Crystal & Case & Method & Remark & Mean energy of the lowest Ta d level in the conduction band (above the valence band edge) [eV] & Bottom of the lowest Ta d level in the conduction band (above the valence band edge) [eV] & Top of the lowest Ta d level in the conduction band (above the valence band edge) [eV] & Filling of the lowest Ta d level in the conduction band [%] & Share on Ta of the lowest Ta d level in the conduction band [%] \\
\hline
In2O3 (Ia-3) with Ta on 3.12% of the In sites (9.5×10²⁰ cm⁻³) & periodic array of neutral dopants, site beside 6 O, at the undoped r2SCAN lattice, site symmetry 2, no spin-orbit coupling & LAK on r2SCAN geometries & not checked against measurements; another form is close in energy, and other methods may prefer it & 4.46 & 4.22 & 4.59 & 0.0 & 56 \\